Computed values

crystal & symmetry & functional & volume [Å³ per atom] \\
\hline
HfMoS$_5$ & I4mm & PBE & 34.6 \\